DFT results

pristine Ni(111), ordered monolayer of the alcohol C4H10O (R-OH → RO* + ½ H2, R = butyl), packing density 5.5 molecules/nm², 2 per supercell by BEEF-vdW on rev-vdW-DF2 geometries (remark: not checked against measurements; uncertain by about 0.2 μB) => Δμ$_{spin}$ of the ferromagnetic slab (coated − uncoated) 0.1 μB per molecule